When rhombohedral TaZn3Ga3 (R-3m, rhombohedral) is calculated with DFT-r2SCAN, the real part of the dielectric constant at a wavelength of 633 nm is 7.8 and the dielectric loss factor ε″ at 633 nm wavelength is 12. We ran DFT-r2SCAN on cubic VWCr2 (F-43m, cubic) and found that its minimum V–Cr interatomic distance is 2.59 Å and its minimum W–Cr interatomic distance is 2.59 Å. We ran DFT-r2SCAN on orthorhombic V6WCr5 (Cmmm, orthorhombic) and found that its D(EF) is 1.04 per eV per atom. We ran r2SCAN+U on orthorhombic Sr3Fe2O5 (Cmmm, orthorhombic) and found that its Bader partial charge averaged over Sr sites is 1.56 e, its Bader partial charge averaged over Fe sites is 1.23 e and its Bader partial charge averaged over O sites is -1.43 e. When monoclinic Na3MnNp2N6 (C2/m, monoclinic) is calculated with DFT-r2SCAN, the electron mass parallel to the a-axis is 1.2 m_e, the electron effective mass along the b axis is 2.2 m_e and the effective mass of electrons along the ab-plane normal is 25 m_e. When orthorhombic YPtGa (Pnma, orthorhombic) is calculated with DFT-r2SCAN, the ε2^inter(3 eV) is 9.9 and the ε2^inter(5 eV) is 7.3. We ran DFT-r2SCAN on monoclinic Nb2Ni3Pt4 (C2/m, monoclinic) and found that its wavelength of the dip in reflectivity is 700 nm and its reflectivity at the bottom of the spectral dip is 57 %. We ran DFT-r2SCAN on trigonal MgPd2Al2 (P-3m1, trigonal) and found that its EFG Vzz (Mg) is 2.51 ×10²¹ V/m², its Mg-site field-gradient asymmetry parameter is 0.00, its modulus of the magnesium nuclear quadrupole coupling e²Qq/h is 12.1 MHz, its highest NQR transition frequency for Mg is 3.62 MHz, its EFG Vzz (Pd) is -3.62 ×10²¹ V/m² and its Pd-site field-gradient asymmetry parameter is 0.00.